DFT results

We ran optB88-vdW//rev-vdW-DF2 on cleavage of oxygen from surface-bound CH3C(CH)O, with CH3CCH and O both staying adsorbed, on CoSi2(111) terminated by silicon (remark: not checked against measurements) and found that its ΔEr (each adsorbed species calculated separately) is 0.09 eV.